Calculated properties

TASK on r²SCAN geometries gives Ga-doped Si3Ge (P-4m2, 1.5×10²¹ cm⁻³, 12.5% of Ge sites substituted) (ordered alloy, periodic array of neutral dopants, at the undoped r2SCAN lattice, no spin-orbit coupling) (remark: the same calculation in HSE06 missed its lab check) an optical mass for E ∥ c in the rigid-band model of the undoped crystal at matched hole density of 0.344 m_e and a conductivity effective mass perpendicular to c for the undoped host with rigid bands at the same hole concentration of 0.343 m_e.
r²SCAN+rVV10 gives AlCl3 adsorption on Si(100)-2×1 with a single Br on each atom of every dimer (coverage 0.85 per nm², intact) (remark: not checked against measurements; counts from the monomer, though the vapour can be largely dimers) an electronic adsorption energy ΔE_ads, exothermic negative of -0.53 eV.
r²SCAN+rVV10 predicts that vacancy-compensated Y-doped Pca2₁ ZrO2, Y on 6.25% of cation sites and vacancies on 1.56% of O sites ((111) film at -2% biaxial strain, one quasi-random Zr30Y2O63 cell, uniform polarization reversal with oxygen crossing the cation planes, through Pbcm) has a V/N_cation at the transition state of 32.90 Å³ and a calculated energy gap (at the transition state) of 3.56 eV.
optB88-vdW//rev-vdW-DF2 predicts that Sc2Al (P63/mmc) has a harmonic formation enthalpy at 298 K of -0.380 eV/atom.
detailed balance with unit sticking on RPBE//rev-vdW-DF2 gives HCHO on Ni-terminated δ-Ni2Si(100), axes b < a < c (remark: the same calculation in rev-vdW-DF2 missed its lab check on binding energies) a log10(k_des/s⁻¹) at 200 °C of 12.9, a log10(k_des/s⁻¹) at 300 °C of 13.6 and a log10(k_des/s⁻¹) at 400 °C of 14.0.
transition-state theory on r²SCAN+rVV10 predicts that the reaction aniline → NHPh* + H* (by N-H scission) on clean (010) surface of orthorhombic NiSi (Pnma, b < a and b < c) (1.13 nm² cell, gas at 10 Pa) (remark: this method missed its lab check on sticking probabilities; the slab has a lower form) has an Arrhenius activation energy of the surface reaction starting from the adsorbed state at 250 °C of 0.80 eV, a log10(A / s⁻¹) for the reaction from the adsorbed state at 250 °C of 12.9, a log10 of the surface reaction rate constant relative to the adsorbed state, k in s⁻¹, T = 250 °C of 5.2, a log10 of the reverse rate constant in s⁻¹ at 250 °C of 12.1 and a lg of the reactive collision probability at the surface at 250 °C of 0.0.
LAK on r²SCAN geometries predicts that an O atom (neighbours Ga at 1.91 Å (which has 4 O), In at 2.12 Å (5 O), In at 2.19 Å (5 O); H at 2.20 Å; 2.2 Å from the defect) at interstitial H (charge 0; as H on metal; nearest metals Zn at 1.7 Å, In at 2.2 Å, In at 2.8 Å, In at 3.0 Å and Ga at 3.2 Å) in amorphous In-Ga-Zn oxide (In:Ga:Zn = 10:1:1) (remark: a learned potential made the glass; the structure isn't a minimum in HSE06; this form is never the stable one in HSE06) has an atomic s spin population ρs in the PAW sphere of 0.007 electrons and a p-orbital spin population in the atom's PAW sphere of 0.137 electrons.
r²SCAN ΔSCF on r²SCAN+rVV10 geometries predicts that a C atom (bonded to 3 H and C, and to Ti of the surface) of intact adsorbed AlEt3 on bare (001) surface of C54-TiSi2 (coverage 0.64 per nm²) (remark: not checked against measurements; the thin slab distorts; the surface is metastable, as it has a lower form) has a core-level C 1s binding-energy shift (relative to C bonded to 3 H and C in gaseous AlEt3, after adding the adsorbate-free surface's work function) of -1.65 eV, an initial-state part of the C 1s shift (relative to C bonded to 3 H and C in gaseous AlEt3, after adding the adsorbate-free surface's work function) of 0.94 eV and a final-state (screening) part of the C 1s shift (relative to C bonded to 3 H and C in gaseous AlEt3, after adding the adsorbate-free surface's work function) of -2.59 eV.